otherwise clean AlN(11-20), reaction NH3(g) + H* → NH2* + H2(g) (exchange with a surface group; the molecule's H atom bonds to the surface group's H atom, and the rest of the molecule stays on the surface) at a surface Al atom, 1.07 nm² cell by r²SCAN+rVV10 (remark: not checked against measurements) -> reactant adsorption energy (negative if bound) -2.17 eV, energy of reaction between isolated reactants and isolated products -0.79 eV, E(adsorbed products) − E(separated reactants), before desorption -1.05 eV, energy of desorption of the gaseous product 0.25 eV
Si(100)-(2×1), with one NH2 and one H on each dimer, and every NH2 on the same side of the row, reaction N-H* + InMe3 → N-InMe2* + CH4 (first ligand exchange), 1.18 nm² cell by r²SCAN+rVV10 (remark: not checked against measurements) -> reactant adsorption energy (negative if bound) -0.98 eV, energy of reaction between isolated reactants and isolated products -1.47 eV, E(adsorbed products) − E(separated reactants), before desorption -1.63 eV, energy of desorption of the gaseous product 0.16 eV
α-cristobalite SiO2(101) surface with a single-silanol density of 4.9 nm⁻², reaction O-MoCl4* + MeOH → O-MoCl3(OMe)* + HCl (co-reactant's ligand exchange; following O-H* + MoCl5 → O-MoCl4* + HCl; the grafted Mo is bonded to one O of the surface), lateral cell area of 1.63 nm² by rev-vdW-DF2//r²SCAN+rVV10 (remark: not checked against measurements) -> reactant adsorption energy (negative if bound) -1.06 eV, energy of reaction between isolated reactants and isolated products 0.10 eV, overall reaction energy at the best site found, separated reactants to separated products -0.46 eV, E(adsorbed products) − E(separated reactants), before desorption -0.45 eV, energy of desorption of the gaseous product 0.55 eV
NH2/NH-terminated β-Si3N4(0001) (6.0 NH2/nm², 6.0 NH/nm²), etch step (*N)2(*NH)SiF + H2O(g) → (*N)2SiF(OH)···*NH2 (H2O adding across the Si-N back bond (to *NH); biaxially strained by -2%), 1.44 nm² slab model by RPBE//r²SCAN+rVV10 (remark: not checked against measurements) -> E_ads of the reactant (negative if bound) -0.15 eV, energy of reaction (infinitely separated reactants to product) 1.31 eV